DFT results

We ran r²SCAN+rVV10 on orthorhombic caesium lead chloride [Pnma] and found that its calculated Eg (direct) is 2.73 eV.